DFT results

According to HSE06, an argon interstitial defect in tetragonal GeSi3 (space group #115) (alloy with ordered site occupancies) has a nearest-neighbour distance dNN of Ar (neighbour: Si), charge 0 of 2.55 angstrom.